Computed values

Compound, Symmetry, Functional, Result
BeBr₆Sn₂, "C2/c, monoclinic", r²SCAN+rVV10, electric field gradient Vzz at Be 0.12 ×10²¹ V/m²; electric field gradient asymmetry η at the beryllium nucleus 0.93; abs(CQ) for Be 0.153 MHz; maximum beryllium nuclear quadrupole resonance (NQR) frequency 0.087 MHz; electric field gradient Vzz at Sn -14.4 ×10²¹ V/m²; electric field gradient asymmetry η at the tin nucleus 0.42
Ba3MoO6, C2/m, r²SCAN, electric field gradient Vzz at Mo -1.09 ×10²¹ V/m²; electric field gradient asymmetry η at the molybdenum nucleus 0.82; abs(CQ) for Mo 0.577 MHz; maximum molybdenum nuclear quadrupole resonance (NQR) frequency 0.157 MHz
Co₈RuSe₈, "Fm3̄m, cubic", r²SCAN, electric field gradient Vzz at Co 0.97 ×10²¹ V/m²; electric field gradient asymmetry η at the cobalt nucleus 0.64; abs(CQ) for Co 9.84 MHz; maximum cobalt nuclear quadrupole resonance (NQR) frequency 2.02 MHz; electric field gradient Vzz at Ru -1.05 ×10²¹ V/m²; electric field gradient asymmetry η at the ruthenium nucleus 0.00
K2ZnHfO4, I-4, r²SCAN, electric field gradient Vzz at Zn 4.12 ×10²¹ V/m²; electric field gradient asymmetry η at the zinc nucleus 0.00; abs(CQ) for Zn 12.1 MHz; maximum zinc nuclear quadrupole resonance (NQR) frequency 3.64 MHz; electric field gradient Vzz at Hf 10.9 ×10²¹ V/m²; electric field gradient asymmetry η at the hafnium nucleus 0.00